First-principles data

Q: What does r2SCAN+rVV10 shifted to the HSE06 gap give for monoclinic C9H14O2 in P21, #4?
A: The long-wavelength limit of the optical refractive index n∞ is 1.60, the optical permittivity ε_opt is 2.57, the refractive index n (λ = 589 nm) is 1.62, the optical anisotropy Δn in the long-wavelength limit is 0.065, the 589 nm birefringence is 0.070 and the Abbe coefficient is 64.

Q: What does r2SCAN+U shifted to the HSE06 gap give for triclinic Cu2CoMn3(PO4)6 in P1, #1?
A: The long-wavelength limit of the optical refractive index n∞ is 2.01, the optical permittivity ε_opt is 4.03, the refractive index n (λ = 589 nm) is 2.26, the optical anisotropy Δn in the long-wavelength limit is 0.100, the 589 nm birefringence is 0.208 and the direct absorption onset at α = 1 μm⁻¹ is 2.20 eV.

Q: What does r2SCAN+rVV10 shifted to the HSE06 gap give for monoclinic C9H15CoNO7P2 in Cc, #9?
A: The long-wavelength limit of the optical refractive index n∞ is 1.61, the optical permittivity ε_opt is 2.59, the refractive index n (λ = 589 nm) is 1.62, the optical anisotropy Δn in the long-wavelength limit is 0.105, the 589 nm birefringence is 0.111 and the Abbe coefficient is 66.

Task: estimate the r2SCAN+rVV10 shifted to the HSE06 gap result for TlSbTe2 in R-3m.
Answer: long-wavelength limit of the optical refractive index n∞ 5.46, optical permittivity ε_opt 29.8, refractive index n (λ = 589 nm) 5.90, optical anisotropy Δn in the long-wavelength limit 0.096, 589 nm birefringence 0.096 and direct absorption onset at α = 1 μm⁻¹ 0.78 eV

Q: What does r2SCAN+rVV10 shifted to the HSE06 gap give for CsRb2CuCl5 in Ibam?
A: The long-wavelength limit of the optical refractive index n∞ is 1.66, the optical permittivity ε_opt is 2.77, the refractive index n (λ = 589 nm) is 1.74, the optical anisotropy Δn in the long-wavelength limit is 0.047, the 589 nm birefringence is 0.076 and the direct absorption onset at α = 1 μm⁻¹ is 2.38 eV.

Q: What does r2SCAN+U shifted to the HSE06 gap give for monoclinic LuMnF7 in P21/m, #11?
A: The long-wavelength limit of the optical refractive index n∞ is 1.62, the optical permittivity ε_opt is 2.62, the refractive index n (λ = 589 nm) is 1.64, the optical anisotropy Δn in the long-wavelength limit is 0.038, the 589 nm birefringence is 0.041 and the Abbe coefficient is 35.

Q: What does r2SCAN shifted to the HSE06 gap give for monoclinic ordered Sc0.25Al0.75N in Cm, #8?
A: The long-wavelength limit of the optical refractive index n∞ is 2.14, the optical permittivity ε_opt is 4.58, the refractive index n (λ = 589 nm) is 2.19, the optical anisotropy Δn in the long-wavelength limit is 0.039, the 589 nm birefringence is 0.044 and the Abbe coefficient is 31.

Q: What does r2SCAN shifted to the HSE06 gap give for orthorhombic Na2MnN2 in Ibam, #72?
A: The long-wavelength limit of the optical refractive index n∞ is 2.33, the optical permittivity ε_opt is 5.41, the refractive index n (λ = 589 nm) is 2.52, the optical anisotropy Δn in the long-wavelength limit is 0.784, the 589 nm birefringence is 0.929 and the direct absorption onset at α = 1 μm⁻¹ is 2.63 eV.